Simulation summary

| crystal | case | method | remark | result |
|---|---|---|---|---|
| Si(100)-2×1:Cl, with a single Cl on every dimer atom | reaction Cl* + GeH4 → H* + GeH3Cl, 1.18 nm² periodic slab model | r2SCAN+rVV10 | - | dTS(Ge–Cl) of the bond formed in the reaction 2.59 Å; dTS(H–Si) of the bond formed in the reaction 1.59 Å; dTS(Cl–Si) of the bond cleaved in the reaction 2.47 Å; dTS(Ge–H) of the bond cleaved in the reaction 1.84 Å; minimum possible magnitude of the transition state's imaginary frequency 296 1/cm; ΔZPE‡ relative to the separated reactants 0.02 eV |
| Si0.5Ge0.5(100)-(2×1), with one Cl on each dimer atom | etch step (*Ge)(*Si)(*SiCl)GeCl + HCl(g) → (*Si)(*SiCl)GeCl2 + *GeH (HCl breaking the Ge-Ge back bond), at the Ge that starts bonded to Cl at 2.16, Si at 2.40, Si at 2.47 and Ge at 2.44 Å, whose 2.44 Å bond breaks, 1.22 nm² cell | r2SCAN+rVV10 | one random arrangement of the alloy | Ge-Cl distance at the transition state (a bond that the reaction forms) 2.47 Å; Ge-H distance at the transition state (a bond that the reaction forms) 1.87 Å; scissile Cl–H bond length in the transition structure 1.48 Å; scissile Ge–Ge bond length in the transition-state geometry 2.90 Å; TS imag. freq. (lower limit) 569 1/cm |